La,Mo:HfO2, orthorhombic Pbcn, 6.25% La + 3.12% Mo on cation sites (no applied stress, one SQS realization with cell contents Hf29La2MoO64) was studied in r2SCAN+rVV10 (remark: not checked against measurements), where its ΔE vs. Pca2_1 equals 53.3 meV per formula unit.

La-doped antipolar orthorhombic Pbca ZrO2 with 12.5% La on the cation sites and 3.12% charge-compensating O vacancies on the O sites (no applied stress, one SQS realization with cell contents Zr28La4O62) was studied in PBEsol (remark: not checked against measurements; the polar phase is strongly distorted), where its ΔE vs. Pca2_1 equals 3.1 meV per formula unit.

the antipolar Pbca phase of ZrO2 with 3.12% of the cations replaced by Y, another 3.12% by Sc and 1.56% of the O atoms removed for charge compensation (no applied stress, one SQS realization with cell contents Zr30YScO63) was studied in PBEsol (remark: not checked against measurements), where its ΔE vs. Pca2_1 equals -7.3 meV per formula unit.

Within r2SCAN+rVV10, yttrium and germanium co-doped monoclinic HfO2 (P21/c) on 12.5% and 6.25% of cation sites respectively, with 3.12% of O sites vacant for charge compensation (no applied stress, one SQS realization with cell contents Hf26Y4Ge2O62) (remark: not checked against measurements) is found to have a ΔE vs. Pca2_1 of -20.3 meV per formula unit.

Within LDA, t-ZrO2:Ga (P42/nmc) with 6.25% Ga on the cation sublattice and 1.56% charge-compensating V_O on the O sublattice (no applied stress, one SQS realization with cell contents Zr30Ga2O63) (remark: the same calculation in r2SCAN+rVV10 missed its lab check) is found to have a ΔE vs. Pca2_1 of -19.9 meV per formula unit.

Within r2SCAN+rVV10, Be-doped antipolar orthorhombic Pbca HfO2 with 3.12% Be on the cation sites and 1.56% charge-compensating O vacancies on the O sites (no applied stress, one SQS realization with cell contents Hf31BeO63) (remark: not checked against measurements) is found to have a ΔE vs. Pca2_1 of -12.4 meV per formula unit.

Within r²SCAN, antipolar orthorhombic (Pbca) HfO2 with Y on 6.25% of the cation sites and Nb on 6.25% of the cation sites (stress-free, one quasi-random Hf28Y2Nb2O64 cell) (remark: not checked against measurements) is found to have a ΔE vs. Pca2_1 of -13.9 meV per formula unit.

Within LDA, P21/c HfO2 with 3.12% of the cations replaced by Lu and 3.12% by Ta (no applied stress, one SQS realization with cell contents Hf30LuTaO64) (remark: not checked against measurements) is found to have a ΔE vs. Pca2_1 of -48.0 meV per formula unit.